Calculated properties

r²SCAN+D3(BJ)-ATM+SOC predicts that the (11-20) face of SrMgPt₂Si₂ in P-3m1 (8.5 Å thick) has a work function of 3.78 eV.

r2SCAN predicts that the (10-11) surface of W7Co6 in R-3m (4.1 Å film) has a work function of 4.60 eV.

HSE12s+SOC gives the (110) face of ordered W₀.₅Mo₀.₅GeSi in P4/mmm (9.2 Å thick) a work function of 4.30 eV.

HSE06 predicts that a (010) slab of Au₃In₅Sn (thickness ≈ 14 Å, indexed as {110} in the underlying cubic cell, Al substituted for the outermost In) has a work function of 4.36 eV.

rev-vdW-DF2 gives the (100) surface of BaPt2Al2 in P4/nmm (8.9 Å film) a work function of 3.51 eV.

BLYP gives the (0001) surface of Au2CuZn4 in R-3m (13.6 Å film) a work function of 3.86 eV.

PBEsol predicts that the (100) surface of MgMnGe in P4/nmm (9.6 Å film) has a work function of 4.31 eV.

PBEsol gives the (0001) face of RhCo₃ in P6₃/mmc (8.1 Å thick) a work function of 5.06 eV.

HSE06 predicts that the (110) face of Ir₄RhAl₅ in P4/mmm (6.3 Å thick) (remark: doubtful) has a work function of 5.01 eV.

WC predicts that a (110) slab of Ta₂W (thickness ≈ 9 Å, indexed as {611} in the underlying cubic cell, Mo substituted for the outermost W) has a work function of 3.74 eV.

r²SCAN+SOC predicts that the (010) face of Ti₂IrSi₂ in C2/m (7.7 Å thick) has a work function of 4.57 eV.

MS-B86bl predicts that the (101) face of SrCa₂Au₃ in P4/mmm (6.9 Å thick) has a work function of 2.97 eV.